DFT results

formula & symmetry & system & functional & surface energy γ [J/m2] \\
\hline
BaSr$_2$Ti$_2$O$_7$ & I4/mmm, No. 139 & (001) surface & DFT-r2SCAN & 0.73 \\